First-principles data

low-density amorphous InGaZnO4 (5.53 g/cm³), O atom (bonded to 1 In, 1 Ga and 1 Zn; 2.56 Å from the defect) at an O vacancy holding two H (charge +2; as one H on metal and a hydroxyl; the missing O was bonded to 1 In and 2 Ga; nearest metals Ga at 1.7 Å, In at 2.2 Å, Ga at 2.5 Å, Zn at 3.0 Å and Ga at 3.5 Å) | DFT-r2SCAN (remark: such values missed their lab check; a learned potential made the glass) | ¹⁷O C_Q 4.25 MHz | quadrupolar asymmetry 0.09